HSE06 hybrid DFT gives β-SrCN$_{2}$ a computed band gap of 4.4 eV.
N12-SX gives a sheet of SrS2O6 in R3 (4 layers) (remark: doubtful: the cells may differ in a second way, such as a distortion that only some of them made, so their differences needn't come from the stated change) a computed band gap of 7.5 eV.
DFT-LDA predicts that the (110) face of Au-Cu compound AuCu$_{4}$ in I4/m (12.4 Å thick) has a computed band gap of 0.0 eV.
DFT (PBEsol) predicts that the (100) surface of TlIn4I5 in Immm (4.8 Å film) has a computed band gap of 2.5 eV.